DFT results

- tetragonal Tb5BS4 (space group #87): r²SCAN+rVV10 volumetric mass density 7.42 g/cm3, energy relative to competing phases 7 meV atom⁻¹, DOS at the Fermi level 0.26 per eV per atom
- orthorhombic Ti2ScN2(103) (space group #71): RPBE non-dissociative N2 adsorption energy with the RPBE functional -1.80 eV
- monoclinic Hf6ScN(001) (space group #15): r²SCAN surface energy σ 1.92 J m-2
- tetragonal Al5CoGd (space group #123): r²SCAN mean atomic volume 17.2 A^3/atom
- orthorhombic Be2CdSe3 (space group #36): derived from a search for surface states (r²SCAN) (remark: may differ on a face or cut of like energy) surface band gap as a percentage of the bulk gap at the semi-local level 100 %
- rhombohedral FeMn3S6 (space group #148): r²SCAN+rVV10 magnetic moment 0.70 μB per atom
- cubic AlSc3O6 (space group #206): r²SCAN+rVV10 bulk modulus B0 193 GPa
- orthorhombic Ni4BaKP4 (space group #65): r²SCAN bulk modulus B0 67 GPa
- orthorhombic CeSr2O4 (space group #55): HSE calculated bandgap 4.18 eV
- hexagonal LaSeF (space group #194): the study of doping limits (r²SCAN, against HSE06's band edges) n-type Fermi-level pinning position below the conduction band edge -1.06 eV, VBM-referenced Fermi energy at the hole-doping limit 0.88 eV, lesser of the p-type doping limit above EV and the n-type doping limit below EC -1.06 eV
- rhombohedral Rh8Ga7PdF48 (space group #148): r²SCAN (remark: the magnetic order is undecided) largest atomic magnetic moment 0.67 μ_B, magnetization 0.02 T, energy of the lowest non-ferromagnetic order relative to the ferromagnetic state 0.0 meV per magnetic atom
- tetragonal BeZn15Hg8Mg8Se32 (space group #81): HSEsol magnetic moment 0.00 μB per atom
- rhombohedral Ti3N2 (space group #167): r²SCAN+rVV10 volumetric mass density 5.15 g/cm3, energy relative to competing phases 54 meV atom⁻¹, cohesive energy (E_coh) 6.55 eV per atom, DOS at the Fermi level 0.39 per eV per atom
- trigonal Ag2CaSe2 (space group #164): r²SCANh calculated Eg^dir 1.60 eV, volumetric mass density 5.93 g/cm3, energy relative to competing phases 5 meV atom⁻¹
- hexagonal In2MgN2 (space group #194): r²SCAN shear modulus G 64 GPa, E-modulus 163 GPa
- tetragonal In3BiTe2 (space group #139), C_i: r²SCAN+rVV10 binding energy of a single interstitial C atom -3.31 eV, relaxation volume of one C interstitial 11.6 Å^3, C-induced change in net cell magnetic moment (one atom added) 0.00 μ_B
- monoclinic W2N3 (space group #8), O_i: r²SCAN binding energy of a single interstitial O atom -1.37 eV, relaxation volume of one O interstitial 9.2 Å^3, O-induced change in net cell magnetic moment (one atom added) 0.00 μ_B
- monoclinic As2TeSe2 (space group #14): r²SCAN formation energy from the elements -0.10 eV per atom
- hexagonal Zr5Ge3 (space group #193): r²SCAN volumetric mass density 7.04 g/cm3, energy relative to competing phases -13 meV atom⁻¹, cohesive energy (E_coh) 5.88 eV per atom, DOS at the Fermi level 0.42 per eV per atom; vs observed: density 7.29 g/cm³ (Mn5Si3 type, x-ray density)
- orthorhombic PdZr3 (space group #63): r²SCAN formation energy from the elements -0.34 eV per atom
- monoclinic ordered Mg0.5Hg0.25Cd0.25S (space group #7): r²SCAN+rVV10 magnetic moment 0.00 μB per atom
- cubic U4K3O12 (space group #229): r²SCAN (remark: the magnetic order is undecided) largest atomic magnetic moment 0.71 μ_B, magnetization 0.00 T, absolute value of the spin polarization at EF 0.00 %, energy of the lowest non-ferromagnetic order relative to the ferromagnetic state -8 meV per magnetic atom
- LiPd7 (space group Fm-3m): r²SCAN bulk modulus B0 161 GPa
- orthorhombic PdNiSi2 (space group #26), isolated Ga solute atom: r²SCAN solution energy of Ga -0.26 eV, gallium solution energy E_sol at saturation 0.07 eV, volume change per Ga solute atom 1.7 Å^3